Relaxed structures from a DFT study of these cases:
- tetraisopropoxohafnium adsorbed on a full inhibitor layer of (dimethylamino)trimethylsilane (bound by SiMe3(NMe2) + H* → SiC3H9* + C2H7N; 2.5 per nm²) on amorphous HfO2 with 6.7 OH per nm²
- the reaction O-[C3H9Si]* + Hf(OiPr)4 → O-Hf(OiPr)3* + [C3H9Si]OiPr (Hf(OiPr)4 = tetraisopropoxohafnium) at a full inhibitor layer of (dimethylamino)trimethylsilane (bound by SiMe3(NMe2) + H* → SiC3H9* + C2H7N; 2.5 per nm²) on amorphous HfO2 with 6.7 OH per nm²
- the reaction O-H* + Hf(OiPr)4 → O-Hf(OiPr)3* + iPrOH (Hf(OiPr)4 = tetraisopropoxohafnium) at a full inhibitor layer of (dimethylamino)trimethylsilane (bound by SiMe3(NMe2) + H* → SiC3H9* + C2H7N; 2.5 per nm²) on amorphous HfO2 with 6.7 OH per nm²
- tetraisopropoxohafnium adsorbed on a full inhibitor layer of (dimethylamino)trimethylsilane (bound by SiMe3(NMe2) + H* → SiC3H9* + C2H7N; 2.5 per nm²), less one molecule per cell, on amorphous HfO2 with 6.7 OH per nm²
- the reaction O-H* + Hf(OiPr)4 → O-Hf(OiPr)3* + iPrOH (Hf(OiPr)4 = tetraisopropoxohafnium) at a full inhibitor layer of (dimethylamino)trimethylsilane (bound by SiMe3(NMe2) + H* → SiC3H9* + C2H7N; 2.5 per nm²), less one molecule per cell, on amorphous HfO2 with 6.7 OH per nm²
- the reaction O-[C3H9Si]* + Hf(OiPr)4 → O-Hf(OiPr)3* + [C3H9Si]OiPr (Hf(OiPr)4 = tetraisopropoxohafnium) at a full inhibitor layer of (dimethylamino)trimethylsilane (bound by SiMe3(NMe2) + H* → SiC3H9* + C2H7N; 2.5 per nm²), less one molecule per cell, on amorphous HfO2 with 6.7 OH per nm²

They can include metastable forms and reference structures, such as a clean host or a free molecule. Learned potentials proposed many of the starting structures, and made any amorphous part.

A slab (C21H66Hf29O67Si3), relaxed in r2SCAN+rVV10 with the first 49 atoms held:
186
Lattice="11.0452 0 0 -0.3012 10.8186 0 0 0 32.5" pbc="T T F"
H 3.936 6.808 6
O 4.147 7.473 6.655
H 0.503 1.544 7.021
H 2.618 3.776 7.005
O 1.034 0.885 7.479
O 1.971 3.436 7.627
H 6.892 8.544 7.691
O 1.544 9.102 7.869
O 9.528 8.735 8.066
Hf 3.057 7.979 8.209
H 4.377 10.627 8.22
O 2.018 6.307 8.3
O 4.565 9.685 8.312
O 6.901 8.257 8.61
Hf -0.088 9.996 8.559
O 10.165 4.413 8.75
Hf 2.333 1.742 8.914
O 4.261 1.958 8.916
Hf 1.026 4.792 8.981
H 6.879 6.044 8.958
O 9.872 0.572 9.287
O 6.962 5.309 9.578
O 7.571 2.533 9.751
Hf 8.725 8.243 9.782
O 1.72 0.124 9.932
Hf 5.617 9.168 10.042
O 1.548 3.061 10.13
Hf 8.717 4.309 10.109
O 3.958 7.954 10.117
Hf 5.618 2.347 10.356
O 9.403 6.454 10.389
O 10.53 9.066 10.431
O 5.564 0.263 10.567
Hf 8.797 1.012 10.78
O 7.66 9.826 10.836
O 0.983 5.385 10.872
O 5.046 4.194 10.951
O 6.887 7.56 10.973
O 9.74 2.813 11.216
Hf 6.206 5.764 11.69
O 1.466 8.172 11.661
Hf 0.733 10.249 11.7
Hf -0.152 6.857 11.828
Hf 0.517 3.438 11.92
O 7.726 4.499 11.956
O 4.279 2.079 12.061
O 6.846 1.814 12.203
Hf 3.387 7.977 12.179
O 5.192 9.052 12.168
O 9.969 0.183 12.25
O 0.995 1.507 12.358
O 4.137 6.117 12.374
Hf 5.196 0.313 12.639
O 10.301 5.043 12.613
O 2.777 10.187 12.565
Hf 4.025 3.932 12.773
O 9.376 8.105 12.764
Hf 7.355 8.691 12.765
O 2.068 4.075 13.239
O 5.785 4.329 13.544
O 6.71 6.893 13.454
O 6.671 10.465 13.533
Hf 7.463 3.173 13.601
O 0.424 9.901 13.732
O 0.363 6.937 13.913
Hf 10.725 1.045 13.984
O -0.087 3.133 14.248
O 8.808 1.713 14.295
O 3.007 8.127 14.263
O 4.424 0.196 14.515
Hf 10.304 5.172 14.587
Hf 10.069 8.586 14.719
Hf 2.254 10.139 14.727
O 8.333 4.669 14.812
O 7.924 8.754 14.832
O 3.838 3.019 14.852
O 1.543 1.191 15.041
O 6.461 1.955 14.967
H 5.55 4.859 15.097
Hf 7.854 0.152 15.203
Hf 1.841 3.214 15.163
Hf 7.389 6.555 15.361
O 9.579 10.525 15.383
Hf 1.885 7.003 15.487
O 9.484 6.812 15.602
O 0.985 5.084 15.67
O 5.72 5.366 15.922
O 0.966 8.687 15.926
Hf 4.82 1.57 15.961
O 3.391 0.05 16.654
O 6.495 0.239 16.8
O 3.153 6.428 16.874
O 6.954 7.48 17.012
H 10.624 2.158 17.074
O 2.527 3.388 17.154
H 7.588 3.511 17.268
H 2.82 0.125 17.425
H 0.641 0.782 17.376
O 5.083 2.867 17.595
H 8.997 4.468 17.648
Hf 4.271 4.915 17.623
H 6.487 6.958 17.692
H 4.774 8.581 17.668
H 8.423 9.069 17.722
C 0.272 1.715 17.803
H 5.92 2.792 18.068
C 8.194 3.877 18.101
H 0.145 7.453 18.283
Si 6.371 10.355 18.326
H 8.818 10.712 18.307
H 0.345 5.073 18.407
C 8.159 9.848 18.439
Si 1.562 2.929 18.453
H 1.955 9.162 18.52
H 8.674 3.021 18.581
O 5.917 5.556 18.577
H 2.686 7.09 18.568
C 5.058 9.082 18.593
H 10.699 1.461 18.673
H 8.666 6.958 18.922
H 10.591 8.925 19.039
H 4.172 9.57 19.005
C 0.524 4.305 19.165
C 0.222 8.08 19.175
H 3.039 1.107 19.313
Si 7.252 4.982 19.323
H 5.358 8.316 19.313
O 3.431 4.972 19.354
C 1.633 8.573 19.389
H 8.355 9.441 19.435
H 10.597 3.906 19.459
O 2.539 7.447 19.469
C 6.443 0.835 19.646
H 7.156 1.658 19.566
H 5.432 1.246 19.684
C 2.577 2.012 19.718
C 8.394 6.365 19.796
H 0.95 4.802 20.034
H -0.094 7.499 20.04
H 3.362 2.653 20.119
H 9.314 5.955 20.219
H 1.937 1.701 20.548
H 7.948 7.03 20.54
H 6.626 0.361 20.617
H 1.047 10.208 20.638
H 5.985 3.302 20.68
C 1.762 9.384 20.657
H 2.764 9.797 20.769
C 6.747 4.061 20.861
Hf 3.319 5.978 21.076
H 7.596 3.579 21.355
H 6.407 8.371 21.434
O 4.726 7.235 21.531
H 1.545 8.75 21.517
H 6.31 4.779 21.557
O 1.555 6.371 21.866
H 4.527 9.871 21.947
C 5.664 8.047 22.182
H 4.426 2.594 22.293
O 3.708 4.496 22.251
H 9.994 6.16 22.31
H 1.947 2.621 22.721
C 4.99 9.289 22.745
H 6.898 6.398 22.852
H 10.557 7.726 22.909
C 3.972 3.329 22.977
C 0.951 6.131 23.12
C 10.567 6.649 23.099
H 0.927 5.045 23.296
C 6.387 7.266 23.27
H 5.715 9.926 23.258
C 2.678 2.74 23.522
H 4.213 9.001 23.458
H 5.889 4.026 23.698
H 7.131 7.892 23.767
H 2.859 1.764 23.978
H 5.669 6.915 24.015
C 4.96 3.619 24.097
H 10.068 6.461 24.053
H 1.803 7.862 24.081
H 2.788 6.394 24.227
C 1.766 6.78 24.231
H 2.254 3.403 24.28
H 5.19 2.709 24.654
H 4.532 4.349 24.788
H 1.327 6.582 25.212

A slab (C18H58Hf29O66Si3), relaxed in r2SCAN+rVV10 with the first 49 atoms held:
174
Lattice="11.0452 0 0 -0.3012 10.8186 0 0 0 32.5" pbc="T T F"
H 3.936 6.808 6
O 4.147 7.473 6.655
H 0.503 1.544 7.021
H 2.618 3.776 7.005
O 1.034 0.885 7.479
O 1.971 3.436 7.627
H 6.892 8.544 7.691
O 1.544 9.102 7.869
O 9.528 8.735 8.066
Hf 3.057 7.979 8.209
H 4.377 10.627 8.22
O 2.018 6.307 8.3
O 4.565 9.685 8.312
O 6.901 8.257 8.61
Hf -0.088 9.996 8.559
O 10.165 4.413 8.75
Hf 2.333 1.742 8.914
O 4.261 1.958 8.916
Hf 1.026 4.792 8.981
H 6.879 6.044 8.958
O 9.872 0.572 9.287
O 6.962 5.309 9.578
O 7.571 2.533 9.751
Hf 8.725 8.243 9.782
O 1.72 0.124 9.932
Hf 5.617 9.168 10.042
O 1.548 3.061 10.13
Hf 8.717 4.309 10.109
O 3.958 7.954 10.117
Hf 5.618 2.347 10.356
O 9.403 6.454 10.389
O 10.53 9.066 10.431
O 5.564 0.263 10.567
Hf 8.797 1.012 10.78
O 7.66 9.826 10.836
O 0.983 5.385 10.872
O 5.046 4.194 10.951
O 6.887 7.56 10.973
O 9.74 2.813 11.216
Hf 6.206 5.764 11.69
O 1.466 8.172 11.661
Hf 0.733 10.249 11.7
Hf -0.152 6.857 11.828
Hf 0.517 3.438 11.92
O 7.726 4.499 11.956
O 4.279 2.079 12.061
O 6.846 1.814 12.203
Hf 3.387 7.977 12.179
O 5.192 9.052 12.168
O 9.968 0.184 12.25
O 0.997 1.503 12.357
O 4.143 6.118 12.378
Hf 5.191 0.308 12.636
O 10.286 5.042 12.59
O 2.777 10.196 12.556
Hf 4.03 3.932 12.774
O 9.372 8.113 12.779
Hf 7.348 8.67 12.779
O 2.075 4.081 13.235
O 6.724 6.872 13.462
O 6.673 10.453 13.542
Hf 7.46 3.172 13.604
O 5.783 4.32 13.565
O 0.419 9.904 13.732
O 0.376 6.926 13.882
Hf 10.718 1.044 13.978
O -0.085 3.131 14.195
O 2.988 8.148 14.244
O 8.804 1.715 14.304
O 4.417 0.192 14.512
Hf 10.309 5.162 14.561
Hf 10.074 8.595 14.724
Hf 2.246 10.137 14.727
O 3.832 3 14.848
O 8.347 4.66 14.842
O 7.901 8.724 14.877
O 1.53 1.191 15.047
O 6.471 1.937 14.988
Hf 1.841 3.213 15.145
H 5.577 4.921 15.111
Hf 7.836 0.154 15.213
Hf 7.455 6.556 15.405
Hf 1.868 6.991 15.447
O 9.56 10.52 15.387
O 0.97 5.067 15.647
O 9.536 6.807 15.579
O 0.958 8.686 15.916
Hf 4.811 1.559 15.96
O 5.784 5.385 15.954
O 3.254 6.347 16.632
O 3.378 0.059 16.664
H 10.502 2.587 16.714
O 6.443 0.179 16.801
O 2.536 3.465 17.145
O 7.241 7.276 17.199
H 0.37 1.186 17.302
H 4.845 8.317 17.337
H 2.822 0.07 17.449
O 5.125 2.916 17.535
C 0.011 2.18 17.57
Hf 4.281 4.932 17.561
H 6.039 2.978 17.844
H 6.705 6.748 17.822
H 8.457 4.088 18.034
H 8.33 9.206 18.015
H 10.52 4.987 18.147
H 1.009 9.548 18.213
Si 1.323 3.326 18.302
C 4.917 8.797 18.313
Si 6.086 10.242 18.312
H 10.303 2.06 18.355
H 1.024 5.794 18.375
H 3.912 9.111 18.61
C 0.43 4.931 18.674
O 5.893 5.46 18.65
C 7.866 9.886 18.733
H 8.734 0.003 18.78
H 7.677 2.698 18.794
C 8.095 3.691 18.988
H 5.254 8.039 19.027
H 10.748 10.293 19.146
C 0.629 9.721 19.222
O 3.318 5.151 19.257
H 10.768 7.78 19.286
H 4.739 0.996 19.368
H 2.48 1.519 19.516
C 5.734 0.612 19.601
H 8.968 3.529 19.627
H 8.537 6.785 19.591
H 0.217 5.024 19.745
H 7.943 9.405 19.712
H 6.382 1.465 19.803
C 1.97 2.44 19.808
Si 6.924 4.928 19.797
H 1.352 10.302 19.802
C 0.392 8.39 19.912
O 1.621 7.713 20.031
H 2.669 3.053 20.375
C 7.962 6.348 20.412
H 5.648 0.05 20.536
H 1.142 2.155 20.464
Hf 2.803 6.345 20.69
H 5.287 3.376 20.839
H 7.33 7.133 20.834
C 6.016 4.102 21.207
H 8.663 6.027 21.188
H 9.827 9.027 21.214
C -0.234 8.559 21.287
H 5.722 8.701 21.43
O 4.374 7.179 21.462
H 3.418 9.644 21.532
H 5.482 4.847 21.802
H 10.694 7.588 21.772
H 6.708 3.574 21.87
H 0.408 9.186 21.912
O 1.907 5.267 21.999
H 10.579 4.141 22.136
C 4.977 8.267 22.117
C 3.937 9.33 22.44
H 1.809 3.409 22.815
H 4.396 10.208 22.901
C 1.473 4.432 23.041
C -0.047 4.443 23.098
H 6.425 7.004 23.103
H 3.198 8.922 23.136
H 10.64 5.45 23.328
C 5.695 7.772 23.363
H 10.631 3.76 23.866
H 6.215 8.59 23.865
H 4.972 7.339 24.059
C 2.103 4.877 24.35
H 3.191 4.876 24.263
H 1.777 5.892 24.593
H 1.819 4.214 25.169

A slab (C9H38Hf28O63Si3), relaxed in r2SCAN+rVV10 with the first 49 atoms held:
141
Lattice="11.0452 0 0 -0.3012 10.8186 0 0 0 30" pbc="T T F"
H 3.936 6.808 6
O 4.147 7.473 6.655
H 0.503 1.544 7.021
H 2.618 3.776 7.005
O 1.034 0.885 7.479
O 1.971 3.436 7.627
H 6.892 8.544 7.691
O 1.544 9.102 7.87
O 9.528 8.735 8.066
Hf 3.057 7.979 8.209
H 4.377 10.627 8.22
O 2.018 6.307 8.3
O 4.565 9.685 8.312
O 6.901 8.257 8.61
Hf -0.088 9.996 8.559
O 10.165 4.413 8.75
Hf 2.333 1.742 8.914
O 4.261 1.958 8.916
Hf 1.026 4.792 8.981
H 6.879 6.044 8.958
O 9.872 0.572 9.287
O 6.962 5.309 9.578
O 7.571 2.533 9.751
Hf 8.725 8.243 9.782
O 1.72 0.124 9.932
Hf 5.617 9.168 10.042
O 1.548 3.061 10.13
Hf 8.717 4.309 10.109
O 3.958 7.954 10.117
Hf 5.618 2.347 10.356
O 9.403 6.454 10.389
O 10.53 9.066 10.431
O 5.564 0.263 10.567
Hf 8.797 1.012 10.78
O 7.66 9.826 10.836
O 0.983 5.385 10.872
O 5.046 4.194 10.951
O 6.887 7.56 10.973
O 9.74 2.813 11.216
Hf 6.206 5.764 11.69
O 1.466 8.172 11.661
Hf 0.733 10.249 11.7
Hf -0.152 6.857 11.828
Hf 0.517 3.438 11.92
O 7.726 4.499 11.956
O 4.279 2.079 12.061
O 6.846 1.814 12.203
Hf 3.387 7.977 12.179
O 5.192 9.052 12.168
O 9.958 0.182 12.266
O 0.99 1.491 12.349
O 4.17 6.121 12.345
Hf 5.179 0.305 12.642
O 10.286 5.045 12.591
O 2.782 10.194 12.564
Hf 4.035 3.959 12.809
O 9.403 8.102 12.803
Hf 7.378 8.689 12.757
O 2.066 4.006 13.155
O 6.738 6.888 13.467
O 6.712 10.462 13.496
Hf 7.487 3.146 13.583
O 5.806 4.311 13.586
O 0.436 9.914 13.732
O 0.396 6.879 13.916
Hf 10.773 1.069 13.995
O -0.068 3.163 14.204
O 3 8.108 14.246
O 8.846 1.74 14.317
O 4.494 0.014 14.55
Hf 10.244 5.16 14.575
O 8.299 4.696 14.828
Hf 10.14 8.611 14.754
Hf 2.245 10.08 14.751
O 6.482 1.886 14.938
O 3.86 2.807 14.856
H 5.743 4.891 14.919
O 7.924 8.754 14.871
O 1.543 1.242 15.074
Hf 1.862 3.346 15.113
O 3.213 5.232 15.138
Hf 7.881 0.152 15.174
Hf 7.464 6.648 15.376
Hf 1.907 6.824 15.386
O 9.602 10.529 15.397
O 9.497 6.839 15.616
O 0.76 5.049 15.817
O 5.847 5.322 15.845
Hf 4.837 1.449 15.927
O 0.989 8.643 15.869
O 3.351 0.014 16.677
O 6.582 0.194 16.822
Hf 4.187 4.852 16.907
O 6.901 7.385 17.111
H 10.394 3.012 17.156
O 2.509 3.484 17.176
O 2.967 6.604 17.219
H 2.678 0.187 17.341
H 0.115 1.423 17.344
O 5.064 2.933 17.446
H 6.219 6.953 17.641
H 4.765 8.697 17.659
C 10.966 2.378 17.841
H 5.912 2.994 17.899
H 3.086 7.166 17.989
H 8.385 8.903 17.971
H 7.605 3.737 18.132
H 8.857 10.59 18.294
H 8.291 5.324 18.386
Si 6.41 10.374 18.365
Si 1.483 3.204 18.459
H 0.581 5.498 18.624
O 5.07 5.574 18.574
C 5.002 9.173 18.61
C 8.168 9.785 18.572
H 10.316 2.178 18.699
C 7.754 4.513 18.889
H 4.117 9.719 18.947
H 2.689 1.136 19.213
C 1.082 4.81 19.309
H 5.227 8.397 19.34
H 5.455 1.358 19.517
H 7.186 1.742 19.507
C 6.456 0.933 19.601
H 8.426 4.1 19.647
H 8.372 9.541 19.618
C 2.334 2.064 19.668
Si 6.217 5.241 19.702
H 1.988 5.299 19.68
H 7.26 7.488 19.897
H 3.2 2.557 20.115
H 0.426 4.637 20.166
H 1.655 1.792 20.48
H 6.55 0.532 20.615
H 5.169 3.153 20.6
C 6.817 6.77 20.589
C 5.506 4.106 21.003
H 6.024 7.267 21.153
H 7.593 6.479 21.305
H 4.653 4.59 21.487
H 6.246 3.89 21.778

A slab (C21H66Hf29O67Si3), relaxed in r2SCAN+rVV10 with the first 49 atoms held:
186
Lattice="11.0452 0 0 -0.3012 10.8186 0 0 0 32.5" pbc="T T F"
H 3.936 6.808 6
O 4.147 7.473 6.655
H 0.503 1.544 7.021
H 2.618 3.776 7.005
O 1.034 0.885 7.479
O 1.971 3.436 7.627
H 6.892 8.544 7.691
O 1.544 9.102 7.869
O 9.528 8.735 8.066
Hf 3.057 7.979 8.209
H 4.377 10.627 8.22
O 2.018 6.307 8.3
O 4.565 9.685 8.312
O 6.901 8.257 8.61
Hf -0.088 9.996 8.559
O 10.165 4.413 8.75
Hf 2.333 1.742 8.914
O 4.261 1.958 8.916
Hf 1.026 4.792 8.981
H 6.879 6.044 8.958
O 9.872 0.572 9.287
O 6.962 5.309 9.578
O 7.571 2.533 9.751
Hf 8.725 8.243 9.782
O 1.72 0.124 9.932
Hf 5.617 9.168 10.042
O 1.548 3.061 10.13
Hf 8.717 4.309 10.109
O 3.958 7.954 10.117
Hf 5.618 2.347 10.356
O 9.403 6.454 10.389
O 10.53 9.066 10.431
O 5.564 0.263 10.567
Hf 8.797 1.012 10.78
O 7.66 9.826 10.836
O 0.983 5.385 10.872
O 5.046 4.194 10.951
O 6.887 7.56 10.973
O 9.74 2.813 11.216
Hf 6.206 5.764 11.69
O 1.466 8.172 11.661
Hf 0.733 10.249 11.7
Hf -0.152 6.857 11.828
Hf 0.517 3.438 11.92
O 7.726 4.499 11.956
O 4.279 2.079 12.061
O 6.846 1.814 12.203
Hf 3.387 7.977 12.179
O 5.192 9.052 12.168
O 9.969 0.186 12.259
O 4.174 6.127 12.345
O 1.001 1.495 12.353
Hf 5.173 0.305 12.643
O 10.28 5.043 12.592
O 2.787 10.195 12.571
Hf 4.031 3.954 12.812
O 9.403 8.106 12.809
Hf 7.376 8.683 12.757
O 2.058 4.032 13.149
O 6.747 6.884 13.464
O 6.719 10.463 13.49
Hf 7.474 3.157 13.581
O 5.801 4.321 13.601
O 0.444 9.914 13.729
O 0.396 6.868 13.916
Hf 10.777 1.072 13.991
O -0.061 3.16 14.202
O 8.844 1.754 14.321
O 2.999 8.102 14.252
Hf 10.247 5.154 14.577
O 4.21 10.815 14.559
O 3.836 2.758 14.745
Hf 2.255 10.071 14.749
O 8.295 4.707 14.844
Hf 10.152 8.614 14.752
O 6.476 1.883 14.94
H 5.701 4.965 14.933
O 7.908 8.747 14.891
O 1.54 1.235 15.085
Hf 1.875 3.346 15.101
O 3.218 5.214 15.146
Hf 7.87 0.167 15.163
Hf 7.487 6.667 15.383
Hf 1.906 6.806 15.391
O 9.594 10.531 15.368
O 9.518 6.843 15.619
O 0.754 5.019 15.831
O 5.812 5.42 15.844
Hf 4.803 1.484 15.903
O 0.98 8.646 15.863
O 3.371 0.019 16.687
O 6.59 0.219 16.851
Hf 4.182 4.945 16.96
O 2.605 3.417 17.152
O 2.842 6.59 17.228
O 7.046 7.279 17.213
H 2.692 0.218 17.339
O 5.135 3.017 17.35
H 10.653 2.527 17.379
H 0.497 1.01 17.45
H 6.07 3.137 17.561
H 6.332 6.845 17.707
H 8.599 9.063 17.669
H 7.189 4.787 17.889
H 9.06 10.76 17.892
C 0.28 1.926 18.004
H 4.976 8.637 18.003
H 2.855 6.95 18.153
C 8.449 9.945 18.292
H 2.101 9.32 18.445
Si 6.653 10.45 18.36
Si 1.784 2.918 18.508
H 8.273 3.505 18.475
H 10.01 5.998 18.541
O 4.974 5.768 18.604
H 0.807 5.136 18.727
H 8.784 7.228 18.722
C 7.495 4.22 18.765
H 10.767 1.654 18.907
C 5.46 9.092 18.866
H 3.417 1.085 19.109
H 6.644 3.683 19.182
H 0.93 7.315 19.213
C 9.385 6.506 19.279
H 8.844 9.727 19.286
C 1.227 4.421 19.436
H 6.08 8.338 19.369
C 1.706 9.277 19.461
H 0.716 9.743 19.464
H 7.619 1.68 19.623
C 2.937 1.935 19.599
H 4.7 9.472 19.552
C 6.82 0.941 19.688
H 5.861 1.463 19.686
O 2.879 7.204 19.757
H 3.724 2.61 19.949
H 2.06 4.903 19.948
C 1.615 7.828 19.9
H 10.034 7.026 19.98
Si 8.216 5.311 20.058
H 2.365 9.84 20.124
H 0.469 4.186 20.186
Hf 4.613 6.529 20.422
H 2.405 1.556 20.476
H 6.921 0.443 20.659
H 9.541 3.391 20.805
H 8.243 8.671 20.845
O 7.017 6.253 20.859
C 8.965 4.156 21.333
C 1.099 7.674 21.319
O 4.193 4.887 21.352
H 0.154 8.207 21.45
H 0.943 6.619 21.559
H 6.672 8.823 21.641
C 7.683 8.44 21.75
H 4.605 10.43 21.732
H 8.178 3.631 21.88
H 8.746 6.639 21.945
C 7.694 6.946 21.978
O 4.636 7.78 21.959
H 1.826 8.085 22.017
H 4.512 2.329 22.121
H 9.633 4.623 22.059
H 2.176 3.385 22.222
H 2.988 9.955 22.269
H 5.922 3.316 22.523
H 8.167 8.945 22.589
C 4.032 10.039 22.576
C 4.043 4.367 22.657
C 4.884 3.108 22.789
C 2.574 4.103 22.943
H 2 5.027 22.863
C 4.576 8.688 23.023
C 7.131 6.456 23.294
H 4.408 5.114 23.379
H 7.285 5.38 23.391
H 6.068 6.664 23.362
H 5.598 8.856 23.4
H 4.091 10.764 23.391
H 4.857 2.728 23.814
H 2.443 3.699 23.949
H 2.734 7.92 23.868
H 7.646 6.95 24.121
C 3.764 8.111 24.176
H 4.193 7.167 24.516
H 3.749 8.805 25.02

A slab (C15H50Hf29O66Si2), relaxed in r2SCAN+rVV10 with the first 49 atoms held:
162
Lattice="11.0452 0 0 -0.3012 10.8186 0 0 0 32.5" pbc="T T F"
H 3.936 6.808 6
O 4.147 7.473 6.655
H 0.503 1.544 7.021
H 2.618 3.776 7.005
O 1.034 0.885 7.479
O 1.971 3.436 7.627
H 6.892 8.544 7.691
O 1.544 9.102 7.869
O 9.528 8.735 8.066
Hf 3.057 7.979 8.209
H 4.377 10.627 8.22
O 2.018 6.307 8.3
O 4.565 9.685 8.312
O 6.901 8.257 8.61
Hf -0.088 9.996 8.559
O 10.165 4.413 8.75
Hf 2.333 1.742 8.914
O 4.261 1.958 8.916
Hf 1.026 4.792 8.981
H 6.879 6.044 8.958
O 9.872 0.572 9.287
O 6.962 5.309 9.578
O 7.571 2.533 9.751
Hf 8.725 8.243 9.782
O 1.72 0.124 9.932
Hf 5.617 9.168 10.042
O 1.548 3.061 10.13
Hf 8.717 4.309 10.109
O 3.958 7.954 10.117
Hf 5.618 2.347 10.356
O 9.403 6.454 10.389
O 10.53 9.066 10.431
O 5.564 0.263 10.567
Hf 8.797 1.012 10.78
O 7.66 9.826 10.836
O 0.983 5.385 10.872
O 5.046 4.194 10.951
O 6.887 7.56 10.973
O 9.74 2.813 11.216
Hf 6.206 5.764 11.69
O 1.466 8.172 11.661
Hf 0.733 10.249 11.7
Hf -0.152 6.857 11.828
Hf 0.517 3.438 11.92
O 7.726 4.499 11.956
O 4.279 2.079 12.061
O 6.846 1.814 12.203
Hf 3.387 7.977 12.179
O 5.192 9.052 12.168
O 9.965 0.184 12.261
O 0.996 1.491 12.346
O 4.173 6.124 12.344
Hf 5.188 0.308 12.645
O 10.281 5.044 12.589
O 2.785 10.195 12.572
Hf 4.037 3.96 12.806
O 9.398 8.107 12.816
Hf 7.373 8.668 12.765
O 2.068 3.997 13.143
O 6.752 6.872 13.476
O 6.726 10.452 13.488
Hf 7.481 3.155 13.579
O 5.804 4.32 13.594
O 0.441 9.91 13.73
O 0.394 6.874 13.911
Hf 10.777 1.068 13.984
O -0.068 3.159 14.191
O 2.994 8.105 14.249
O 8.851 1.754 14.32
O 4.507 0.003 14.557
Hf 10.239 5.157 14.573
Hf 2.254 10.078 14.748
O 8.29 4.708 14.846
Hf 10.146 8.612 14.758
O 6.47 1.87 14.896
O 3.861 2.807 14.85
H 5.715 4.969 14.903
O 7.899 8.737 14.918
O 1.548 1.237 15.065
Hf 1.856 3.34 15.096
O 3.189 5.23 15.103
Hf 7.885 0.164 15.158
Hf 7.489 6.655 15.423
Hf 1.896 6.819 15.384
O 9.599 10.529 15.375
O 9.522 6.839 15.615
O 0.748 5.025 15.815
O 5.805 5.406 15.829
Hf 4.843 1.458 15.92
O 0.98 8.648 15.871
O 3.373 0.015 16.686
O 6.651 0.263 16.845
Hf 4.158 4.85 16.873
H 10.546 2.512 17.229
O 2.519 3.458 17.154
O 2.901 6.578 17.214
O 7.099 7.173 17.3
H 2.72 0.181 17.373
H 0.456 1.045 17.431
O 5.114 2.963 17.389
H 6.461 6.661 17.813
C 0.163 1.976 17.921
H 5.92 3.078 17.901
H 9.151 10.569 17.939
H 8.416 8.95 18.002
H 2.878 7.034 18.076
Si 6.713 10.694 18.425
Si 1.597 3.04 18.472
H 5.413 8.633 18.479
H 1.672 9.27 18.547
C 8.42 9.944 18.459
H 0.349 5.16 18.569
O 4.903 5.456 18.641
H 10.606 1.723 18.8
H 4.393 10.017 18.857
H 7.696 2.208 19.008
C 5.372 9.571 19.041
H 3.24 1.298 19.193
C 0.908 4.561 19.292
C 7.051 1.443 19.456
H 8.764 9.841 19.493
H 6.056 1.867 19.613
C 1.53 9.319 19.63
C 2.701 2.125 19.664
H 1.694 5.186 19.721
H 0.917 7.279 19.772
H 0.532 9.722 19.821
H 7.907 5.477 19.942
O 2.949 7.405 19.92
H 7.499 7.897 19.857
H 3.444 2.816 20.069
H 0.234 4.283 20.108
H 5.456 9.351 20.107
H 2.271 9.994 20.064
C 1.669 7.934 20.234
Hf 4.475 6.24 20.344
H 7.462 1.223 20.446
H 2.129 1.72 20.503
H 9.315 6.365 20.533
C 8.271 6.121 20.746
C 7.433 7.387 20.824
O 6.073 7.053 21.045
O 3.941 4.863 21.587
H 8.224 5.573 21.691
C 1.466 7.924 21.738
H 8.941 8.617 21.762
H 4.817 2.325 21.917
C 7.901 8.323 21.924
H 7.287 9.226 21.948
H 0.469 8.284 22
H 6.127 3.501 22.122
H 1.579 6.911 22.13
H 2.204 8.571 22.221
C 5.224 3.092 22.58
H 2.468 2.924 22.679
C 4.2 4.193 22.805
H 7.827 7.831 22.896
C 2.896 3.656 23.368
H 5.499 2.619 23.525
H 2.175 4.463 23.504
H 4.62 4.922 23.514
H 3.061 3.171 24.332

A molecule (C6H16OSi), relaxed in r2SCAN+rVV10:
24
C6H16OSi
Si 0.093 -0.686 -0.945
C 0.548 -2.216 0.028
H 1.19 -1.976 0.88
H -0.342 -2.717 0.413
H 1.091 -2.931 -0.595
C 1.649 0.107 -1.609
H 2.19 -0.578 -2.266
H 2.334 0.394 -0.807
H 1.416 1.005 -2.185
C -1.082 -1.098 -2.325
H -0.623 -1.774 -3.049
H -1.388 -0.194 -2.856
H -1.983 -1.58 -1.941
C -0.182 2.451 1.082
C -0.155 0.939 1.203
C -0.936 0.437 2.403
O -0.723 0.379 0.017
H 0.39 2.776 0.212
H 0.241 2.921 1.972
H -1.212 2.792 0.963
H 0.892 0.612 1.301
H -1.98 0.742 2.316
H -0.53 0.845 3.331
H -0.899 -0.651 2.456
